Computed values

According to r2SCAN, H interstitial at the (112)[11̄0] symmetric tilt GB in C11b MoSi₂ (area per solute atom of 0.82 nm²) (remark: not checked against measurements) has a segregation energy at the most stable site, relative to an interstitial site in bulk MoSi₂ (negative = favourable) of -0.95 eV.